Crystal; Symmetry; Theory; Remark; Result
Sc₃LuN₄; P-43m, no. 215; PBEsol; -; ΔHf -1.69 eV/atom
CuMo₇; P4/mmm, no. 123; r2SCAN; -; average volume per atom 15.2 Å^3/atom
NbHf₂Se₂Te₄; P3m1, no. 156; LDA; -; average DOS within approximately ±0.2 eV of the Fermi level 0.400 states/eV per atom
CoTa; Pm-3m, no. 221; rev-vdW-DF2+SOC; not the ground state; "average DOS within approximately ±0.2 eV of the Fermi level 1.103 states/eV per atom; largest on-site spin moment 1.362 Bohr magnetons; max. abs. orbital moment on a single atom 0.110 Bohr magnetons"